Simulation summary

According to DFT-LDA, Sc5AlN6 in P31m, no. 157 has a CBM effective mass of 0.40 m₀.

According to r²SCAN, Sc2TaNbO8 in Cm (remark: doubtful) has a CBM effective mass of 1.97 m₀.

At the GGA-PBE level, CdTeMoO6 in P-42_1m, no. 113 shows a CBM effective mass of 1.54 m₀.

At the GGA-PBEsol level, Li8SiGeO8 in Amm2, no. 38 shows a CBM effective mass of 0.64 m₀.

According to DFT-LDA, a two-dimensional crystal of SnPtS4 in P2/m, no. 10 (1L) has a CBM effective mass of 0.51 m₀.

According to GGA-PBEsol, ZnGeHf2O6 in R3 has a CBM effective mass of 0.69 m₀.

At the r²SCAN level, a two-dimensional crystal of PbGe3Se4 shows a CBM effective mass of 0.54 m₀.

According to rev-vdW-DF2, a two-dimensional crystal of Sb2Ge3O9 in P6_3/m, no. 176 (1L) has a CBM effective mass of 5.99 m₀.

According to GGA-PBE, In3Ga3SbP5 in P31m, no. 157 has a CBM effective mass of 0.09 m₀.

According to mBJ, CaBi2O6 in Pmn21 has a CBM effective mass of 0.95 m₀.

According to PBE+D3(BJ), Bi2Sb2Se3Te3 in Pm, no. 6 (remark: doubtful: the gap is so narrow that the bands may be inverted) has a CBM effective mass of 0.11 m₀.

According to mBJ, MgSc2S4 in Fd-3m has a CBM effective mass of 0.73 m₀.

At the DFT-LDA level, a two-dimensional crystal of In2SeS in P3m1, no. 156 (3-layer) shows a CBM effective mass of 0.15 m₀.

According to GGA-PBEsol, GaAuS3 in Cc, no. 9 has a CBM effective mass of 0.67 m₀.

According to r²SCAN, Ba3SnO5 in I4/mcm, no. 140 has a CBM effective mass of 0.46 m₀.

At the GGA-PBE level, Al4AsPSb2 in Pm, no. 6 shows a CBM effective mass of 0.33 m₀.